* F7 K1 Mg1 Ni1 (#2): r²SCAN mass loss as F2 in the first decomposition step 3.7 %